Calculated properties

DFT-r2SCAN gives Li2O6TiW [#146] a static k value of 37. the study of doping limits (r2SCAN, against HSE06's band edges) gives ferroelectric LiNbO3 a Fermi-level limit for hole doping, measured upward from the top of the valence band of 2.18 eV and a CBM energy minus n-type Fermi-level pinning energy of 0.48 eV. DFT-r2SCAN predicts that F3Sb [#36] has a heat of formation of -2.4 eV/atom. Experiment gives F3Sb (orthorhombic, Ama2) a formation enthalpy of -915.5 kJ/mol (298 K). PBEsol, harmonic predicts that ThTc2Si2 [I4/mmm] has a lowest Γ-point optical phonon frequency (PBEsol, negative if imaginary) of 93 cm-1, a highest zone-centre vibrational frequency in PBEsol neglecting LO–TO splitting of 386 cm-1, a lowest phonon frequency at cell-doubling q-points (PBEsol, negative if imaginary) of 59 cm-1, a largest imaginary phonon frequency from PBEsol (shown as negative, 0 if none) of 0 cm-1, a maximum phonon frequency (PBEsol) of 393 cm-1 and a PBEsol mean phonon frequency ⟨ω⟩ of 216 cm-1. DFT-HSE06 gives O6TaTiY [#14] a theoretical smallest valence-to-conduction band separation at the same k-point of 4.86 eV and a theoretical Eg (with SOC) of 4.86 eV. r2SCAN+rVV10 gives HIOZn [#9] a maximum thickness-extensional electromechanical coupling k_t² of 1.7 %, a d33,max of 6.4 pC/N, a largest e33 over all crystal orientations of 0.19 C/m2, a maximum e31,f of 0.11 C/m2, a piezoelectric voltage coefficient g33 along the direction of its maximum of 144.7 mV m/N and a largest ratio of the squared effective piezoelectric coefficient e31,f to the absolute permittivity of 0.3 GPa. r2SCAN+rVV10 gives Ac4BiO4Sb3 [#25] a mean atomic volume of 26 A^3/atom. DFT-HSE06 predicts that α-LaS2 [#14] has a theoretical Eg of 1.3 eV. r2SCAN+rVV10 gives Ta2CTe2 [P-3m1] a total magnetic moment per atom of 0.0 Bohr magnetons per atom. r2SCAN+rVV10 gives KHTeO3 [P21] a mass density of 3.71 g/cm3, an energy relative to competing phases of 50 meV atom⁻¹ and an atomisation energy per atom of 3.75 eV/atom. DFT-PBEsol gives Li2RuSi [P4/nmm] a total magnetic moment per atom of 0.0 Bohr magnetons per atom. DFT-r2SCAN predicts that LiNaS [#194] has a r2SCAN high-frequency relative permittivity of 3.68. r2SCAN+rVV10 gives As2Ga2K2O7 [#166] a mean atomic volume of 17 A^3/atom. r2SCAN+rVV10 predicts that Na5SbF4 [P-3m1] has a heat of formation of -2.4 eV/atom. DFT-HSE06 gives Br3I3Na2Sn2 [#146] a theoretical Eg of 2.3 eV. DFT-r2SCAN gives Sr3HgTa2O9 [P-3m1] a total magnetic moment per atom of 0.0 Bohr magnetons per atom. r2SCAN+rVV10 gives F4Li2Sn [#12] a mass density of 4.05 g/cm3, an energy relative to competing phases of 72 meV atom⁻¹ and an atomisation energy per atom of 4.27 eV/atom. DFT-HSE06 gives AsBiGeO6 [#146] a total magnetic moment per atom of 0.0 Bohr magnetons per atom. DFT-r2SCAN gives BrF2Rb3 [#164] a mass density of 3.76 g/cm3, an energy relative to competing phases of 49 meV atom⁻¹ and an atomisation energy per atom of 3.42 eV/atom. DFT-r2SCAN predicts that Mg2Sr [#227] has a solar absorptance αs (flat surface) of 23 %, a negative of the ratio of the real to the imaginary part of the permittivity at 633 nm of 2.15, a reflectivity at 633 nm of 81 %, a luminous transmittance in daylight (10 nm film) of 53 % and an absolute reflectance anisotropy between polarizations at 633 nm of 0 points. r2SCAN+rVV10 predicts that AgCl5Li4 [#166] has a mass density of 3.00 g/cm3, an energy relative to competing phases of 11 meV atom⁻¹ and an atomisation energy per atom of 3.45 eV/atom. DFT-r2SCAN gives MgHgIn2 [I4/mmm] a mass density of 8.03 g/cm3, an atomisation energy per atom of 1.81 eV/atom and a DOS at EF of 0.405 per eV per atom. DFT-r2SCAN predicts that BaH3Pd2 [#65] has a total magnetic moment per atom of 0.0 Bohr magnetons per atom. DFT-HSE06 predicts that Ag2S [#63] has a heat of formation of -0.1 eV/atom. In experiments on Ag2S (α), the formation enthalpy is -0.113 eV/atom (298.15 K).